First-principles data

| formula | symmetry | case | functional | remark | log₁₀ cv for 50% N trapping at 100 °C (cv in vacancies per host atom) | log₁₀ cv for 50% N trapping at 400 °C (cv in vacancies per host atom) | log₁₀ cv for 50% N trapping at 800 °C (cv in vacancies per host atom) |
|---|---|---|---|---|---|---|---|
| TaSi2 | P6222 | bound N–vacancy pair, with the vacancy on the Ta site, | r²SCAN | not checked against measurements | -14.1 | -8.1 | -5.3 |
| V2AlC | P63/mmc | bound N–vacancy pair, with the vacancy on the V site, | PBEsol on rescaled r2SCAN geometries | not checked against measurements | -3.3 | -2.5 | -2.1 |